Zr2HfO6 in P-3m1, #164, 10 GPa / MACE-MPA-0 (machine-learned potential) / softest optical mode frequency at q = 0 (negative if unstable): 96.16 1/cm
In2AsP in P-4m2, +2.4% biaxial strain in the (001) plane / GFN1-xTB (tight binding) / softest optical mode frequency at q = 0 (negative if unstable): 38.80 1/cm